Simulation summary

## HfO$_2$ (hafnium oxide) (Pca2$_1$), nitrogen–carbon defect pair ($\mathrm{N_{O}}$–$\mathrm{C_{O}}$), charge 0, spin 1/2, on the O site with 4 Hf at a mean 2.18 Å and the O site with 4 Hf at a mean 2.18 Å, about C1 symmetry, nucleus: Hf with 6 O at 2.02 to 2.22 Å and 1 N at 2.41 Å, 3.62 Å from the atom with the most spin
r²SCAN on HSE06 geometries results
remark: the electron may be partly the host's own
atomic spin population (Voronoi partitioning): 0.025 electrons